Computed values

B1 calcium telluride by PET-OMAD-S (machine-learned potential) → formation energy -1.66 eV per atom; vs lab value: formation enthalpy = -263.6 kJ/mol (B1, 298.15 K)
AlBNP [P3m1], 2 GPa by PET-OMat-S+D3(BJ) (machine-learned potential) → volume 11.2 Å³/atom